Simulation summary

Q: What does vdW-DF-cx give for ordered ReSe0.5S1.5 [P-1, no. 2]?
A: The E_f is -0.6 eV per atom.

Task: estimate the r²SCAN+rVV10 result for the ordered Mg0.5Cd0.5I2(211) surface [I-4, no. 82].
Answer: surface energy σ 0.3 J m⁻²